Crystal & Space group & Method & States at the Fermi level [per eV per atom] \\
\hline
Li5ThO5 & C2/m & r²SCAN & 0.25 \\
orthorhombic AlY5Si5 & Cmcm, No. 63 & r²SCAN & 0.48 \\
monoclinic Bi2Au4Sr3 & C2/m, No. 12 & r2SCAN+rVV10 & 0.27 \\
cubic GaCr6Si & Pm-3, No. 200 & r²SCAN & 0.42 \\
La5Ru2Te2 & Cmce & r2SCAN+rVV10 & 0.80 \\
tetragonal Cu6PtRh & P4/mmm, No. 123 & r²SCAN & 0.66 \\
tetragonal SnCu2La5 & I4/mcm, No. 140 & r²SCAN & 0.95 \\
monoclinic Pd3AgF9 & C2/c, No. 15 & r²SCAN & 0.16 \\
orthorhombic Fe2WV3 & Cmmm, No. 65 & r²SCAN & 0.73 \\
La3Mg7Cu4 & C2/m & r²SCAN & 0.71 \\
orthorhombic CoScAs & Pnma, No. 62 & r²SCAN & 0.19 \\
monoclinic TiZrSc2P4 & P2/m, No. 10 & r²SCAN & 0.47 \\
La3Ni7Al2 & R-3m & r²SCAN & 0.54 \\
monoclinic Rh4Ni8Co & C2/m, No. 12 & r²SCAN & 0.93 \\
Sc4AuAlC2 & P-6m2 & r²SCAN & 0.46 \\
hexagonal MgSc6Sb2 & P-62m, No. 189 & r²SCAN & 0.74 \\
tetragonal Co2Y5Te & I4/mcm, No. 140 & r²SCAN & 0.59 \\
tetragonal FeMn2Ta3 & P4/mmm, No. 123 & r²SCAN & 0.57 \\
orthorhombic Pd3NiLa3 & Imm2, No. 44 & r²SCAN & 0.69 \\
orthorhombic BiGa2Sr6 & Immm, No. 71 & r²SCAN & 0.48 \\
Ti6GaN & R-3 & r²SCAN & 0.72 \\
orthorhombic Mg14YLa & Amm2, No. 38 & r²SCAN & 0.53 \\
orthorhombic HfGe & Cmcm, No. 63 & r²SCAN & 0.30 \\
TiNbZn & Fmm2 & r²SCAN & 0.57 \\
rhombohedral UCs2Te3O12 & R-3m, No. 166 & r²SCAN & 0.087 \\
monoclinic Cu2Pd8Ni & C2/m, No. 12 & r²SCAN & 0.91 \\
tetragonal GaNb5B2 & I4/mcm, No. 140 & r²SCAN & 0.48 \\
tetragonal Co3WTi4 & P4/mmm, No. 123 & r²SCAN & 0.62 \\
rhombohedral Sc4SeS2 & R-3m, No. 166 & r²SCAN & 0.46 \\
tetragonal RuMn8 & I4/mmm, No. 139 & r²SCAN & 0.52 \\
tetragonal Sc4Ge2C & I4/mmm, No. 139 & r²SCAN & 0.080 \\
rhombohedral Pd7Ca2SrB2 & R-3m, No. 166 & r²SCAN & 0.22 \\